First-principles data

## hexagonal GST-225, at a pressure of 1.5 GPa
PBE0 results
calculated Eg: 0.91 eV
experiment: Ge2Sb2Te5 (hexagonal, P-3m1) at ambient pressure: optical gap = 0.5 eV